[r2SCAN meta-GGA] zinc-blende GaAs (F-43m), Y on Ga's site, charge 0, atom: As with 3 Ga at 2.43 Å and 1 Y at 2.72 Å, 2.7 Å from the defect: QTAIM atomic charge of As in the ground state = -0.96 e, shift in the QTAIM atomic charge of As from its value in the defect-free crystal = -0.29 e